Computed values

Crystal	Space group	Case	Method	Remark	Result
ε-Cu$_{3}$Sn	No. 59	Zn$_{\mathrm{i}}$	DFT (r2SCAN)	with the framework broken	single-atom zinc binding energy in the host -1.88 eV
Hf2CN	R-3m	interstitial Zn	DFT (r2SCAN)	with one N atom pushed out of its site, with the framework broken	single-atom zinc binding energy in the host -7.99 eV
G-type La$_{2}$Si$_{2}$O$_{7}$	-	Zn$_{\mathrm{i}}$	DFT (r2SCAN)	-	single-atom zinc binding energy in the host -2.15 eV; insertion voltage for a single Zn atom -1.07 V; ΔV$_{rel}$(Zn_i) 12.6 Å3; change in total magnetization of the cell upon insertion of one Zn atom 0.00 μ_B
SrGd$_{2}$O$_{4}$	No. 62	Zn$_{\mathrm{i}}$	DFT (r2SCAN)	with the framework broken	single-atom zinc binding energy in the host -4.70 eV
Sc$_{4}$C$_{3}$	No. 220	Zn$_{\mathrm{i}}$	DFT (r2SCAN)	may include the filling of a band	single-atom zinc binding energy in the host -5.02 eV; insertion voltage for a single Zn atom -2.51 V
rutile TiO$_{2}$	No. 136	Zn$_{\mathrm{i}}$	DFT (r2SCAN)	may include the filling of a band	single-atom zinc binding energy in the host -1.62 eV; insertion voltage for a single Zn atom -0.81 V
CuGe12Si16P3	P1	interstitial Zn	DFT (r2SCAN)	with the framework broken	single-atom zinc binding energy in the host -0.82 eV
HgCd4Te5	R3m	interstitial Zn	r2SCAN+rVV10	with one Hg atom pushed out of its site, may include the filling of a band, with the framework broken	single-atom zinc binding energy in the host -0.88 eV
cubic In$_{2}$O$_{3}$	-	Zn$_{\mathrm{i}}$	DFT (r2SCAN)	-	single-atom zinc binding energy in the host -2.70 eV; insertion voltage for a single Zn atom -1.35 V; ΔV$_{rel}$(Zn_i) 17.0 Å3; change in total magnetization of the cell upon insertion of one Zn atom 0.00 μ_B